Calculated properties

| formula | space group | case | functional | remark | result |
|---|---|---|---|---|---|
| monoclinic hafnium oxide | #14 | vanadium-on-Hf substitution, charge -2, spin 3/2, about C1 symmetry, nucleus: O with 2 Hf at 1.99 to 2.01 Å and 1 V at 2.09 Å, 2.09 Å from the atom with the most spin | DFT-HSE06 | - | a_iso(¹⁷O) 1.65 MHz; anisotropic part b of the ¹⁷O hyperfine interaction (A∥ = a_iso + 2b) 0.53 MHz; quadrupolar coupling constant χ of oxygen-17 -0.65 MHz; asymmetry parameter of the electric-field-gradient (EFG) tensor 0.33; spin density integrated over the atom's Voronoi cell 0.033 electrons; s-orbital spin population in the atom's PAW sphere -0.001 electrons |
| amorphous InGaZnO_x (In/Ga/Zn molar ratio 2/3/1) | - | O atom (bonded to 1 In and 2 Ga; 3.51 Å from the defect) at an O vacancy (charge 0; the missing O was bonded to 1 In and 2 Ga; nearest metals Ga at 1.7 Å, Ga at 1.8 Å, In at 2.6 Å, In at 3.2 Å and Zn at 3.5 Å) | DFT-r2SCAN | such values missed their lab check; a learned potential made the glass | ¹⁷O C_Q 4.69 MHz; EFG tensor asymmetry 0.80 |
| one Re atom on a free-standing trigonal-prismatic (1H) WS2 monolayer with two adjacent S top-bottom pairs missing | - | at the transition state for passing through | r2SCAN+rVV10 | - | energy required to deform the sheet 5.20 eV |
| bond-breaking step CH2C(CH)N* → CH2CN* + CH* on η2-CuAl(001) (b < c < a) terminated in Al/Cu | - | - | optB88-vdW//rev-vdW-DF2 | the same calculation in rev-vdW-DF2 missed its lab check; the surface itself rearranges | Ea from the adsorbed reactant 1.42 eV |
| SiC | F-43m | Mg on Si's site at the Si core of the 30° Shockley partial, Burgers vector 1/6⟨112⟩, line along ⟨110⟩, glide plane (111), core structure: glide set, with its core atoms paired along the line, one defect per 12.3 Å of line | DFT-r2SCAN | this method missed its lab check in Si | segregation energy from the bulk (charge state -1) to the dislocation core (charge state 0), Fermi level at mid-gap, sign chosen so that positive means attraction 2.34 eV; defect–dislocation binding energy for q = 0, positive for attraction 2.67 eV; defect–dislocation binding energy for q = -2, positive for attraction 0.94 eV |
| zinc blende gallium phosphide | - | H_{i}–V_{P}, charge +1, spin 1/2, about Cs symmetry, nucleus: Ga with 1 H at 1.60 Å and 3 P at 2.35 to 2.36 Å, 3.91 Å from the atom with the most spin | DD-PBE0 on HSE06 geometries | this charge is never the stable one | spin density integrated over the atom's Voronoi cell 0.035 electrons |
| amorphous InGaZnO_x (In/Ga/Zn molar ratio 2/1/3) | - | In atom (with a share of the trapped electrons; neighbours O at 2.12, 2.18 and 2.23 Å; nearest metal In at 3.05 Å; 3.04 Å from the defect) at an O vacancy holding one H (charge -1; as H on metal; the missing O was bonded to 2 In and 2 Zn; nearest metals Zn at 1.8 Å, Zn at 1.9 Å, In at 2.4 Å, In at 3.1 Å and Zn at 3.5 Å) | DFT-r2SCAN | such values missed their lab check, which had only other elements; a learned potential made the glass; the structure isn't a minimum in HSE06; it may ionize in a larger cell; metals trap two of the electrons, and in HSE06 such forms are almost never as stable as charge +1 | ¹¹⁵In NQCC (C_Q) 323 MHz; EFG tensor asymmetry 0.34 |
| Cu substituting for Al at the coincidence interface of NiAl(110) with two sheets of graphene | - | substituting on the most compressed Al site, one solute atom per 1.04 nm², matched at 9:20 surface cells, rotated by 30°, graphene strained by 0.8% and -1.2% | r2SCAN+rVV10 | not checked against measurements; an idealized interface, with no sites tried inside the graphene | E_seg vs. substitutional solute in bulk NiAl (E_seg < 0: segregation favored) 0.15 eV |
| B1 magnesium oxide | - | V_{O}–Ti_{Mg}, charge 0, spin 1, about C4v symmetry | DFT-HSE06 | - | net spin magnetization summed over all Mg sites 0.14 electrons; net spin magnetization summed over all O sites 0.21 electrons; net spin magnetization summed over all Ti sites 1.66 electrons |
| In solute at the Σ11 (113)/[1-10] symmetrical tilt grain boundary of bcc Mo | - | one solute atom per 0.99 nm² | DFT-r2SCAN | this method missed its lab check | E_seg,min (from a bulk Mo substitutional site, negative if bound) -1.53 eV |
| hexagonal pentatitanium trisilicide (Ti5Si3) | #193 | La in solid solution, rich limits set by the pure elements or spontaneous vacancies, ignoring other compounds | DFT-r2SCAN | this method missed its lab check; this route is in doubt | activation energy for Ti-vacancy-mediated diffusion at equilibrium under Ti-rich conditions, referenced to the most stable site 5.38 eV; activation energy for Ti-vacancy-mediated diffusion at equilibrium under Si-rich conditions, referenced to the most stable site 4.07 eV |
| amorphous oxide of In and Ga in the atomic ratio 2:1 | - | O atom (bonded to 3 In and 1 Ga; 3.65 Å from the defect) at interstitial H (charge -1; as H on metal; nearest metals In at 1.8 Å, In at 2.0 Å, Ga at 2.4 Å, Ga at 3.3 Å and Ga at 3.6 Å) | LAK on r2SCAN geometries | such values missed their lab check; a learned potential made the glass; usually not the lowest form at this charge | ¹⁷O C_Q -0.86 MHz |
| Cu | Fm-3m | adsorbed atomic P on the (100) surface, unreconstructed, with the step along [011], on the vicinal (9 -1 1) surface with terraces 11.4 Å wide, one P per 7.6 Å of step, with P at the step, bonded to 2 Cu of the step's foot, 2 Cu of the terrace and 1 Cu of the step's edge | DFT-PBEsol | - | height h above the ideal (unrelaxed) step edge -0.34 Å; signed horizontal distance from the ideal, unrelaxed step edge (downhill positive) 2.44 Å; shortest phosphorus-copper distance 2.28 Å |
| hydroxylated anatase TiO2(001), with 4.7 terminal OH per nm² | - | Zr atom (in C8H26N4Zr; bonded to 4 N, and to 2 O of the surface) of reacted Zr(NMe2)4 (turned into C8H26N4Zr (with H2 from the slab, on O)), coverage 0.78 per nm² | r2SCAN+rVV10 | the real surface's full reconstruction is left out; other products may be lower | shortest Zr–N bond 2.07 Å; distance from Zr to its farthest bonded N neighbor 2.41 Å; closest Zr–O contact distance to the surface 2.05 Å; longest Zr–O(surf) bond length 2.37 Å; Δz above the uppermost heavy atom of the adsorbate-free surface 1.7 Å |
| Al2O3/GaAs(001) stack (As-terminated substrate) | - | As atom (bonded to 2 Ga at 2.39 to 2.48 Å and 1 Al at 2.56 Å; 4.8 Å from the defect's centre; 0.7 Å into the GaAs from the interface) at an As dangling bond (backed by two Ga and one Al) (charge -1; 0.7 Å into the GaAs from the interface) in a stack | HSE06 ΔSCF | atoms' shifts narrowly missed their lab check; one small model of the interface | EB(As 3d, with defect) − EB(As 3d, same atom without defect) -0.21 eV |
| nitrided SiO2 on the (0001) and (000-1) faces of 4H-SiC | - | interstitial H (charge -1; 2.1 Å into the 4H-SiC from the interface at the C face (000-1) of 4H-SiC; nearest its centre are H at 0.0 Å, C at 1.1 Å and C at 1.9 Å) in a stack | PBEsol on HSE06 geometries | atoms' shifts narrowly missed their lab check; one small model of the interface | C 1s ΔBE due to the defect (initial state, single atom, r = 3.3 Å from the defect centre) -0.30 eV; N 1s ΔBE due to the defect (initial state, single atom, r = 3.3 Å from the defect centre) -0.39 eV; Si 2p ΔBE due to the defect (initial state, single atom, r = 3.4 Å from the defect centre) -0.30 eV; O 1s ΔBE due to the defect (initial state, single atom, r = 3.4 Å from the defect centre) -1.18 eV |